Relaxed structures from a DFT study of CHCHCCH adsorbed on Ir(100)

They can include metastable forms and reference structures, such as a clean host or a free molecule. Learned potentials proposed many of the starting structures, and made any amorphous part.

A slab (C4H3Ir80), relaxed in rev-vdW-DF2 with the first 48 atoms held:
87
Lattice="10.9144 0 0 0 10.9144 0 0 0 22.5" pbc="T T F"
Ir 0 0 6
Ir 2.729 0 6
Ir 5.457 0 6
Ir 8.186 0 6
Ir 0 2.729 6
Ir 2.729 2.729 6
Ir 5.457 2.729 6
Ir 8.186 2.729 6
Ir 0 5.457 6
Ir 2.729 5.457 6
Ir 5.457 5.457 6
Ir 8.186 5.457 6
Ir 0 8.186 6
Ir 2.729 8.186 6
Ir 5.457 8.186 6
Ir 8.186 8.186 6
Ir 1.364 1.364 7.929
Ir 4.093 1.364 7.929
Ir 6.822 1.364 7.929
Ir 9.55 1.364 7.929
Ir 1.364 4.093 7.929
Ir 4.093 4.093 7.929
Ir 6.822 4.093 7.929
Ir 9.55 4.093 7.929
Ir 1.364 6.822 7.929
Ir 4.093 6.822 7.929
Ir 6.822 6.822 7.929
Ir 9.55 6.822 7.929
Ir 1.364 9.55 7.929
Ir 4.093 9.55 7.929
Ir 6.822 9.55 7.929
Ir 9.55 9.55 7.929
Ir 0 0 9.859
Ir 2.729 0 9.859
Ir 5.457 0 9.859
Ir 8.186 0 9.859
Ir 0 2.729 9.859
Ir 2.729 2.729 9.859
Ir 5.457 2.729 9.859
Ir 8.186 2.729 9.859
Ir 0 5.457 9.859
Ir 2.729 5.457 9.859
Ir 5.457 5.457 9.859
Ir 8.186 5.457 9.859
Ir 0 8.186 9.859
Ir 2.729 8.186 9.859
Ir 5.457 8.186 9.859
Ir 8.186 8.186 9.859
Ir 6.839 1.341 11.791
Ir 1.368 1.367 11.824
Ir 4.093 1.363 11.804
Ir 9.556 1.358 11.818
Ir 1.357 4.101 11.806
Ir 4.096 4.09 11.812
Ir 6.825 4.114 11.81
Ir 9.544 4.101 11.817
Ir 1.358 6.831 11.816
Ir 4.092 6.816 11.839
Ir 6.811 6.82 11.83
Ir 9.543 6.821 11.821
Ir 6.822 9.539 11.821
Ir 1.363 9.553 11.819
Ir 4.093 9.555 11.838
Ir 9.549 9.555 11.825
Ir 5.572 2.693 13.627
Ir 8.197 2.724 13.622
Ir 10.89 2.735 13.631
Ir 8.17 5.461 13.646
Ir 10.911 5.466 13.638
Ir 0.002 8.188 13.639
Ir 2.721 8.196 13.645
Ir 8.179 8.184 13.64
Ir 0.009 10.912 13.643
Ir 8.177 10.909 13.641
Ir 2.755 0.029 13.727
Ir 5.434 0.011 13.72
Ir 2.618 2.753 13.706
Ir 2.727 5.457 13.69
Ir 5.458 8.178 13.655
Ir 5.41 5.389 13.757
C 4.212 2.303 15.049
C 4.108 0.849 15.167
C 4.016 4.846 15.254
C 3.603 3.467 15.626
H 3.975 5.565 16.087
H 4.071 0.376 16.16
H 2.948 3.37 16.502

A slab (C4H3Ir80), relaxed in rev-vdW-DF2 with the first 48 atoms held:
87
Lattice="10.9144 0 0 0 10.9144 0 0 0 22.5" pbc="T T F"
Ir 0 0 6
Ir 2.729 0 6
Ir 5.457 0 6
Ir 8.186 0 6
Ir 0 2.729 6
Ir 2.729 2.729 6
Ir 5.457 2.729 6
Ir 8.186 2.729 6
Ir 0 5.457 6
Ir 2.729 5.457 6
Ir 5.457 5.457 6
Ir 8.186 5.457 6
Ir 0 8.186 6
Ir 2.729 8.186 6
Ir 5.457 8.186 6
Ir 8.186 8.186 6
Ir 1.364 1.364 7.929
Ir 4.093 1.364 7.929
Ir 6.822 1.364 7.929
Ir 9.55 1.364 7.929
Ir 1.364 4.093 7.929
Ir 4.093 4.093 7.929
Ir 6.822 4.093 7.929
Ir 9.55 4.093 7.929
Ir 1.364 6.822 7.929
Ir 4.093 6.822 7.929
Ir 6.822 6.822 7.929
Ir 9.55 6.822 7.929
Ir 1.364 9.55 7.929
Ir 4.093 9.55 7.929
Ir 6.822 9.55 7.929
Ir 9.55 9.55 7.929
Ir 0 0 9.859
Ir 2.729 0 9.859
Ir 5.457 0 9.859
Ir 8.186 0 9.859
Ir 0 2.729 9.859
Ir 2.729 2.729 9.859
Ir 5.457 2.729 9.859
Ir 8.186 2.729 9.859
Ir 0 5.457 9.859
Ir 2.729 5.457 9.859
Ir 5.457 5.457 9.859
Ir 8.186 5.457 9.859
Ir 0 8.186 9.859
Ir 2.729 8.186 9.859
Ir 5.457 8.186 9.859
Ir 8.186 8.186 9.859
Ir 1.357 1.348 11.825
Ir 4.083 1.368 11.81
Ir 6.819 1.371 11.804
Ir 9.55 1.363 11.82
Ir 1.359 4.085 11.825
Ir 4.094 4.096 11.819
Ir 6.825 4.101 11.819
Ir 9.549 4.098 11.83
Ir 1.371 6.814 11.821
Ir 4.102 6.814 11.813
Ir 6.828 6.817 11.823
Ir 9.548 6.834 11.825
Ir 1.357 9.541 11.826
Ir 4.09 9.553 11.809
Ir 6.811 9.559 11.793
Ir 9.542 9.556 11.822
Ir 2.735 0.003 13.642
Ir 5.445 0.007 13.63
Ir 8.131 0.035 13.632
Ir 2.725 2.722 13.638
Ir 5.457 2.727 13.633
Ir 8.174 2.735 13.637
Ir 10.911 2.696 13.643
Ir 2.741 5.445 13.641
Ir 5.469 5.454 13.642
Ir 2.78 8.183 13.633
Ir 5.459 8.192 13.629
Ir 0.008 5.434 13.69
Ir 8.203 5.498 13.733
Ir 8.099 8.243 13.683
Ir 10.86 10.91 13.743
Ir 0.162 8.144 13.768
C 9.506 8.437 15.123
C 10.383 9.601 15.239
C 9.544 5.865 15.268
C 10.028 7.186 15.652
H 9.587 5.103 16.058
H 0.018 9.741 16.184
H 10.723 7.234 16.502
